First-principles data

m-hafnium(IV) oxide, complex of substitutional magnesium on the hafnium site and a copper interstitial (Mg<sub>Hf</sub>–Cu<sub>i</sub>), charge 0, spin 1/2, about C1 symmetry, nucleus: O with 1 Cu at 1.90 Å, 2 Hf at 2.08 to 2.16 Å and 1 Mg at 2.27 Å, 1.9 Å from the atom with the most spin
functional: r2SCAN on HSE06 geometries
¹⁷O quadrupole coupling constant: -3.71 MHz
∫(ρ↑ − ρ↓) dV over the atom's Voronoi cell: 0.107 electrons

P42/nmc tetragonal ZrO<sub>2</sub> containing 6.25% germanium and 6.25% titanium on the metal sites, 0 GPa, Zr<sub>28</sub>Ge<sub>2</sub>Ti<sub>2</sub>O<sub>64</sub> quasirandom supercell, single configuration
functional: hybrid DFT (HSE06)
remark: not checked against measurements; the tetragonal cell is distorted, and is tetragonal only on average
shortest axis of the pseudocubic unit cell: 5.040 Å
intermediate pseudocubic lattice constant: 5.055 Å
longest edge of the pseudocubic cell: 5.242 Å